Simulation summary

Bi2MgO6 [P-31m] / r2SCAN+rVV10 / magnetization M: 0.0 Bohr magnetons per atom
Nb8Na7O24 [R3] / DFT (r2SCAN) (remark: the magnetic order is undecided) / magnetization M: 0.0 Bohr magnetons per atom
Ti3Mo2 [R-3m] / DFT (r2SCAN) / magnetization M: 0.0 Bohr magnetons per atom
VPd7Zn7KF48 [P1] / r2SCAN0 / magnetization M: 0.0 Bohr magnetons per atom